Calculated properties

Compound & System & Theory & Result \\
\hline
[Cu(C₃H₅NO₂S)(H₂O)₃](aq) & square pyramidal, doublet, ligand bound by 1 amine N and 1 thiol S; ligand, in any protonation state: L-cysteinate & B3LYP-D4/C-PCM with no outer waters & bond length from Cu to the ligand's amine N 2.018 Å; bond length from Cu to the ligand's thiol S 2.290 Å; shortest bond length from Cu to water 2.063 Å; longest bond length from Cu to water 2.320 Å \\
[Cu(C₃H₆NO₂)(H₂O)](aq) & T-shaped, singlet, ligand bound by 1 amine N and 1 carboxyl O; ligand, in any protonation state: β-alaninate & B3LYP-D4/C-PCM with no outer waters & bond length from Cu to the ligand's amine N 1.958 Å; bond length from Cu to the ligand's carboxyl O 2.215 Å; bond length from Cu to water 1.976 Å \\